{"compound": "Mn3Fe3Ge2", "space_group": "P-6m2", "system": "In substituting for Ge (site 1 of 2), 1 in 6", "method": "PBEsol", "density of states N(E) averaged over approximately E_F ± 0.4 eV [states/eV per atom]": 0.962, "spin polarisation in the vicinity of the Fermi level [%]": 10.07, "net μ_spin per cell [Bohr magnetons]": 30.67, "maximum site-projected spin moment [Bohr magnetons]": 1.765}
{"compound": "BaCa2Sn", "space_group": "Cmcm", "method": "PBEsol", "θ_D from the mean sound velocity [K]": 183.2}
{"compound": "AlB2N3", "space_group": "P63mc", "system": "Zn substituting for Al, 12.5% Zn", "method": "r²SCAN", "a-axis length [angstrom]": 2.736, "c [angstrom]": 13.70, "mean distance between the dopant and its 4 nearest neighbours [angstrom]": 1.885, "relative change in mean atomic volume [%]": 0.032}
{"compound": "Bi1 Ca1 I1 O2", "space_group": "Cmcm", "system": "substitutional S on the O site (S_O), 1 in 12", "method": "PBEsol", "computed width of the largest electronic gap close to E_F [eV]": 2.634, "computed energy gap between occupied and unoccupied states [eV]": 2.634}
{"compound": "anatase TiO2", "system": "(1 0 1) surface plane, 14.0 Å film", "method": "r²SCAN", "conduction band minimum below the vacuum level [eV]": 4.98, "expt.": "TiO2 (anatase, I41/amd): electron affinity = 4.2 eV"}
{"compound": "Hf2Zr2PtAu3", "space_group": "I4mm", "method": "r2SCAN+SOC", "E_f [eV/atom]": -0.69}
{"compound": "KSrSb", "space_group": "P63/mmc", "system": "(11-20) surface, 11.5 Å film", "method": "r²SCAN", "mean nearest-neighbour distance [angstrom]": 3.389, "slab thickness between the outermost nuclei [angstrom]": 8.924, "shortest interatomic distance d_min [angstrom]": 3.219}
{"compound": "ordered In0.75Al0.25As0.5Sb0.5", "space_group": "P3m1", "system": "(11-20) surface plane, 10.9 Å film", "method": "HSE06", "remark": "doubtful: it includes the strain energy of another functional's geometry", "specific surface energy [J/m^2]": 0.32}